1. oxygen interstitial near the heterointerface of an amorphous La₂O₃ film on amorphous SiO₂, located 4.8 Å inside the amorphous SiO₂ layer from interface 2, coordinated by 1 O + 1 Si at charge 0 and by 2 Si at charge -2: HISS (remark: one site in one model; a metastable level in HSE06; the same calculation in HSE06 missed its lab check) transition level above valence band of amorphous La2O3 (0/-1) 2.10 eV